Computed values

Task: estimate the PET-MAD-S 1.6 (machine-learned potential) result for Ag2AsO8PSr2 (Amm2) (-2% uniaxial strain along [010]).
Answer: cell volume per atom 15 A^3/atom

Task: estimate the HISS+SOC result for Bi4CdGa4Te (R3m).
Answer: cell volume per atom 32 A^3/atom

Task: estimate the HSE12s result for HfO4W (I41md) (remark: doubtful).
Answer: theoretical minimum direct band gap 1.129 eV

Task: estimate the DFT (r2SCAN) result for CMo2V (P63/mmc) (on the lattice of Ti2VC).
Answer: magnetization M 0.2 Bohr magnetons per atom

Task: estimate the hybrid DFT (HSE06) result for Co2GeMn (Fm-3m) (-4.5% biaxial strain in the (001) plane).
Answer: cell volume per atom 11 A^3/atom

Q: What does r2SCAN+D3(BJ) give for ClF (P21/c)?
A: The cell volume per atom is 18 A^3/atom.

Q: What does DFT-PBEsol give for Fe5Ga (C2/m)?
A: The DOS within ~0.2 eV of EF is 0.673 states/eV per atom, the spin polarization P close to the Fermi level is 6.06 %, the polycrystalline shear modulus in the Voigt-Reuss-Hill approximation is 87.47 GPa, the modulus of elasticity (Hill average) is 228.2 GPa, the maximum atom-resolved spin moment is 2.284 Bohr magnetons and the Hill-averaged Poisson ratio is 0.304.

Task: estimate the OFR2 result for β1-Ni3Si.
Answer: cell volume per atom 10 A^3/atom

Task: estimate the HSE12s result for AgCs3Te (P63/m) (remark: without LO-TO splitting).
Answer: highest optical phonon frequency at Γ 128 1/cm

Q: What does OFR2 give for HfNbRu3Ta (P4mm) (remark: doubtful: it includes the strain energy of another functional's geometry)?
A: The ΔEf is -0.4 eV per atom.

Q: What does GFN1-xTB (tight binding) give for AsGaIn5P5 (P3m1)?
A: The compression modulus is 66 GPa.

Task: estimate the hybrid DFT (HSE06) result for HfNbO4 (I-4m2).
Answer: theoretical band gap 0.0 eV